First-principles data

| crystal | space group | functional | remark | energy of formation [eV/atom] | observed |
|---|---|---|---|---|---|
| rock-salt zirconium nitride | Fm-3m, no. 225 | RPBE+SOC | - | -1.5 | formation enthalpy = -368.4 kJ/mol (298 K) |
| rhombohedral GaB<sub>12</sub>C<sub>2</sub> | R-3m, no. 166 | DFT (PBEsol) | - | 0.0 | - |
| hexagonal GaB<sub>3</sub>N<sub>2</sub>P<sub>2</sub> | P-6m2, no. 187 | vdW-DF-cx | doubtful: it includes the strain energy of another functional's geometry | 0.1 | - |
| ReS3SeV | P3m1, #156 | r²SCAN+rVV10 | doubtful: it includes the strain energy of another functional's geometry | -0.7 | - |